We ran r2SCAN on erbium on the gallium site (Er_Ga) in wurtzite GaN [P63mc] and found that its net atomic charge of Er from Bader analysis, defect charge state 0 is 1.91 e.